Computed values

* PbCd5Te3S3 (No. 1): PBE0 (remark: doubtful: it includes the strain energy of another functional's geometry) mixing energy relative to PbCd5S6 and PbCd5Te6 in the R3 structure -1.171 meV per atom
* PbCd5Te5S (R3): SOGGA mixing energy relative to PbCd5S6 and PbCd5Te6 in the R3 structure 15.34 meV per atom